fct FePt, on the lattice of RuPt / HSE06 / calculated band gap E$_g$ 0.00 eV
SrSnP2O8 [P-3] / HISS+SOC / calculated band gap E$_g$ 7.24 eV [measured: SrSnP2O8 (phase not stated): optical gap 3.76 eV (UV absorption edge, UV-Vis absorption)]
FrFeF6 [R-3] / LDA / calculated band gap E$_g$ 1.23 eV
Rb$_2$PN$_5$ [Fmmm] / HSE06 / calculated band gap E$_g$ 3.21 eV
TlAgSe [P4/nmm], on the lattice of KAgSe / r2SCANh / calculated band gap E$_g$ 1.04 eV
W$_2$VSi$_2$Ge [Cmmm] / PBEsol / calculated band gap E$_g$ 0.00 eV
gamma-H4NBr [P4/nmm], +0.75% uniaxial strain along [100] / B3LYP (remark: doubtful: the step to a band edge, which was taken from another method's bands, may not hold here) / calculated band gap E$_g$ 5.87 eV
CdPt$_2$In [Pmm2] / HISS / calculated band gap E$_g$ 0.00 eV
rhombohedral LaAlO$_3$ / r2SCANh / calculated band gap E$_g$ 5.20 eV [measured: band gap 5.6 eV (perovskite)]
RbSnSb [P3m1] / HSE06 / calculated band gap E$_g$ 0.48 eV
YSc$_2$In$_3$Se$_6$ [C2/m] / HSE06 / calculated band gap E$_g$ 0.78 eV
ordered Hf$_{0.75}$Zr$_{0.25}$S$_2$ [P2/m] / HSE06 / calculated band gap E$_g$ 1.33 eV
Ba2TiSnS6 [R-3] / LDA / calculated band gap E$_g$ 0.45 eV
MgBe3Se4 [P-43m] / r2SCAN / calculated band gap E$_g$ 3.25 eV
LiAlC$_2$O$_6$ [R$\bar{3}$] / HSE06 / calculated band gap E$_g$ 6.75 eV
V$_2$CGe [R$\bar{3}$m] / HSE06 / calculated band gap E$_g$ 0.00 eV [measured: V2CGe (MAX phase, P63/mmc): band gap 0 eV (a metal, no gap)]
cubic perovskite CsHgF$_3$, -3.6% biaxial strain in the (111) plane, other dimensions held / HSE06@PBE / calculated band gap E$_g$ 2.52 eV
3C-SiC / r2SCAN+D4 / calculated band gap E$_g$ 1.71 eV [measured: band gap 2.39 eV (3C, 298 K)]
LaBr$_2$I [Cmcm] / HISS (remark: doubtful: it relaxed to a cell whose proportions differ from the given one's by over 8%) / calculated band gap E$_g$ 3.83 eV
YScCO [P6$_3$mc] / HSE06 / calculated band gap E$_g$ 2.16 eV
Lu$_2$S$_2$Te [Immm] / HLE17 / calculated band gap E$_g$ 2.64 eV
BaSiS$_3$ [C2/m], on the lattice of BaSiSe3 / HSE06 / calculated band gap E$_g$ 3.98 eV
CuPt [P4/nmm] / PBEsol / calculated band gap E$_g$ 0.00 eV
Rb$_2$HgTe [Fm$\bar{3}$m] / LMBJ / calculated band gap E$_g$ 2.82 eV